Calculated properties

HSE06@PBE gives the (100) surface of rutile GeO2 (P42/mnm) (17.7 Å film) an electron affinity of 6.06 eV.
r²SCAN+D3(BJ) gives a sheet of WMoS2Te2 (Cm) (1 layer) (remark: doubtful) an ionization energy of 4.48 eV.
PBE0@PBE gives a sheet of In₂SeS (Cm, No. 8) (1 ML) (remark: doubtful) an electron affinity of 3.82 eV.
DFT-PBEsol gives the (10-10) facet of LuF₃ (P-3m1, No. 164) (film 13.2 angstroms in thickness) (remark: doubtful) a surface energy of 0.35 J/m2.
DFT-PBEsol gives the (001) facet of rock salt LaSb (film 9.7 angstroms in thickness) a work function of 3.70 eV.
MACE-MPA-0 (machine-learned potential) predicts that Al2PAs (R3m) has a volume of 21.9 Å³/atom.
DFT-PBEsol predicts that a (010) film of CaF₂ (roughly 7 angstroms thick) has an ionization energy of 7.87 eV.
SevenNet-0 (machine-learned potential) gives AlInP₂ (P-4m2, No. 115) a volume of 23.5 Å³/atom.
PBE+D3(BJ) gives P substituting for S in TaMoS2Se2 (P-6m2) (1 in 8) a lattice constant a of 3.293 Å, a lattice constant c of 12.20 Å, a mean distance from the doped site to its 3 nearest neighbours of 2.446 Å and a change in volume per atom of -0.800 %.
DFT-PBE gives the (100) facet of VNbO₄ (I-4m2, No. 119) (film 5.8 angstroms in thickness) (remark: doubtful: it includes the strain energy of another functional's geometry) a surface energy of 0.75 J/m2.
DFT-r2SCAN gives the (100) facet of NiZnAl₄ (I422, No. 97) (film 9.1 angstroms in thickness) a density of states within about 0.2 eV of the Fermi level of 0.387 states/eV per atom.
DFT (LDA) gives a sheet of NbSe₂ (P6₃/mmc, No. 194) (2-layer slab) a density of states within about 0.2 eV of the Fermi level of 0.898 states/eV per atom.
r²SCAN+rVV10 gives the (110) facet of PdNiSi₂ (Pmm2, No. 25) (film 11.4 angstroms in thickness) (remark: doubtful) a work function of 4.87 eV.
DFT-r2SCAN gives Ga substituting for Cd in CdHgZnTe3 (P3m1) (1 in 4) (remark: doubtful: the moment doesn't fit the electron count, so bands are partly filled on this k-mesh) a net spin moment of the cell of 0.754 μB and a largest spin moment on one atom of 0.139 μB.
DFT-PBEsol predicts that a Si-for-As substitution (site 2 of 3) in Ga₅P₂As₃ (R3m, No. 160) (1 out of 12) (remark: doubtful) has a net spin moment of the cell of 0.488 μB and a largest spin moment on one atom of 0.047 μB.
DFT-r2SCAN gives the (11-20) facet of Si₃Ge₂Sn (P3m1, No. 156) (H-terminated 4.0 Å slab) a distance between the film's outermost nuclei other than H of 2.139 Å and a shortest distance between two atoms other than H of 2.336 Å.
DFT-PBEsol predicts that In₃AsSb₂ (P3m1, No. 156) (remark: doubtful) has a density of states within about 0.2 eV of the Fermi level of 0.041 states/eV per atom.
rev-vdW-DF2 gives a sheet of BN (P-6m2, No. 187) (5-layer slab) an ionization energy of 5.95 eV.
DFT-r2SCAN predicts that a (100) film of Ga₂Al₃As₅ (roughly 8 Å in thickness, a {110} face of the cubic parent, outermost arsenic substituted with antimony) has an ionization energy of 4.83 eV.
DFT-PBEsol predicts that a neutral vanadium vacancy defect in TaVN₂ (P-6m2, No. 187) (36-atom supercell, referenced to the pure elements) has a defect formation energy of 4.64 eV.
PET-OMAD-S (machine-learned potential) gives the (11-20) surface of Ga3AlAs4 (R3m) (10.0 Å film) a surface energy of 0.68 J/m2.
DFT-PBEsol predicts that Zr2SiGe (Pmn21) (remark: without LO-TO splitting) has a top optical phonon of 353 cm-1.
PET-OMat-S (machine-learned potential) predicts that a neutral Nb-on-Ti antisite defect in TiNbB₄ (P-3m1, No. 164) (54-atom supercell, referenced to the pure elements) has a defect formation energy of 1.15 eV.
DFT-PBEsol gives LiNb₂O₅ (Pmmn, No. 59) a volume of 12.1 Å³/atom.